First-principles data

BaPtWO6 [P312] by DFT-LDA → min. optical phonon freq. at Γ (imag. as negative) 81.24 cm^-1, one-third of the trace of the high-frequency dielectric tensor 5.234, zero-frequency electronic refractive index (directional average) 2.288
MgNiO2 [No. 123] by OFR2 (remark: doubtful: it includes the strain energy of another functional's geometry) → formation enthalpy -1.80 eV per atom
Rb2LiBi [No. 63] by r2SCAN meta-GGA → volume per atom 41.6 A^3/atom
SrYLiSe3 [Cmcm] by HSE06 hybrid DFT → density 4.644 g cm⁻³, average distance from each atom to its closest neighbor 2.657 Å, lattice constant a 4.152 Å, b-axis lattice constant 13.56 Å, c 10.68 Å, ⟨dNN⟩ (Li site, 4-fold coordination) 2.494 Å
InGa2N2As [Cm] by PET-OMat-S (machine-learned potential) → volume per atom 16.5 A^3/atom
monoclinic HfO2 [No. 14] by HSE06 hybrid DFT (remark: doubtful: it includes the strain energy of another functional's geometry) → formation enthalpy -3.76 eV per atom [experimental value: formation enthalpy = -1144.7 kJ/mol (monoclinic, 298 K)]
La2YScO6 [No. 1] by DFT-LDA (remark: doubtful) → hole effective mass (harmonic mean over directions) 3.411 mₑ
Sc2YN3 [No. 59] by PET-OMAD-S (machine-learned potential) (remark: without LO-TO splitting) → highest Γ-point phonon frequency 635 cm^-1
ZnGa2GeO6 [No. 164] by PET-MAD-S 1.6+D3(BJ) (machine-learned potential) → K0 88 GPa
PtSeSO8 [No. 8], biaxially strained by -1.6% in the (010) plane by rVV10 → min. optical phonon freq. at Γ (imag. as negative) 67.66 cm^-1
WRuIrRh [No. 47] by r2SCAN+rVV10 → volume per atom 14.1 A^3/atom
CeC2 [I4/mmm] by r2SCAN meta-GGA → near-Fermi-level density of states (DOS, window half-width ≈ 0.2 eV) 1.408 states/eV per atom, mean Fermi velocity ⟨vF⟩ 1.828 10⁵ m/s
Sc2InAlN4 [Pm], -2% uniaxial strain along [010] by MACE-MPA-0 (machine-learned potential) → volume per atom 13.5 A^3/atom
Ag2LaPtGa [No. 107], using the Mg2LaPtGa cell parameters by DFT (PBEsol) → ρλ product along [001] 21.37 10⁻¹⁶ Ω m²
YPdHgGe2 [No. 119], using the YPdZnGe2 cell parameters by r2SCAN+SOC → computed Eg 0.00 eV
AlInV2O8 [No. 12] by PET-OMAD-S (machine-learned potential) → volume per atom 12.2 A^3/atom
Cd6Te5Se [No. 157] by WC → conduction-band effective mass 0.05 mₑ
Rb2MgICl3 [Immm] by DFT-LDA (remark: doubtful: the cell and its end members may not have kept one structure) → mixing enthalpy with respect to I4/mmm Rb2MgI4 and I4/mmm Rb2MgCl4 81.83 meV/atom
B2 RhGa [Pm-3m] by PBEsol+DMFT → max. long-lived d moment (PM state) 0.059 μ_B, largest instantaneous d-electron local moment 1.171 μ_B, quasiparticle mass enhancement 1.085
CGe2Si2 [No. 160] by r2SCAN meta-GGA (remark: without LO-TO splitting) → highest Γ-point phonon frequency 728 cm^-1
In5Sb3Te3 [No. 25] by GAM → min. optical phonon freq. at Γ (imag. as negative) 23.32 cm^-1
In2BP3 [No. 119] by DFT (PBEsol) → min. optical phonon freq. at Γ (imag. as negative) 50.48 cm^-1, isotropic average of the lattice thermal conductivity tensor at 300 K 12.35 W m⁻¹ K⁻¹, κL perpendicular to c at 300 K 13.86 W m⁻¹ K⁻¹, κl,avg (300 K, no isotope scattering) 12.41 W m⁻¹ K⁻¹
B20 RuGe [No. 198], uniaxially strained by -2% along [001] by PET-OMat-S (machine-learned potential) (remark: without LO-TO splitting) → highest Γ-point phonon frequency 290 cm^-1
Nb5Cr [No. 65] by r2SCAN+rVV10 → volume per atom 16.8 A^3/atom
YZr3 [No. 123] by HSE12 → min. optical phonon freq. at Γ (imag. as negative) 76.78 cm^-1
K3ZnF6 [No. 2], (001) in-plane biaxial strain of +3%, no out-of-plane cell relaxation by r2SCAN meta-GGA → min. optical phonon freq. at Γ (imag. as negative) 39.70 cm^-1
Mg2ZrIn [No. 123] by PET-OMat-S (machine-learned potential) → stiffness matrix element C44 53.98 GPa, Voigt-Reuss-Hill Poisson ratio ν_VRH 0.210, speed of sound (longitudinal, polycrystalline) 4.967 km s⁻¹, aggregate shear-wave velocity VS 3.009 km s⁻¹, θD from elastic constants 355.4 K
Li2ClI [I-42d], -1.5% biaxial strain in the (001) plane by HSE06 hybrid DFT → computed Eg 5.56 eV
SrIn5Pd2 [No. 71] by DFT (PBEsol) → near-Fermi-level density of states (DOS, window half-width ≈ 0.4 eV) 0.349 states/eV per atom, Voigt–Reuss–Hill shear modulus 28.44 GPa, Young's modulus (Voigt–Reuss–Hill average) 74.77 GPa, Γ-point frequency of the computational cell's topmost phonon branch 213.8 cm^-1, Voigt-Reuss-Hill Poisson ratio ν_VRH 0.314, speed of sound (longitudinal, polycrystalline) 3.651 km s⁻¹
Nb2MoO8 [P1], +1.6% biaxial strain in the (001) plane by SevenNet-l3i5 (machine-learned potential) → energy relative to the unstrained structure 3.884 meV/atom, avg. in-plane stress (+ = tension) 2.510 GPa
LuCoZn [No. 74] by HSE06 hybrid DFT → volume per atom 16.0 A^3/atom
BaMnGa2Ge [No. 123], biaxially strained by +2.4% in the (100) plane by DFT (PBEsol) → min. optical phonon freq. at Γ (imag. as negative) 94.55 cm^-1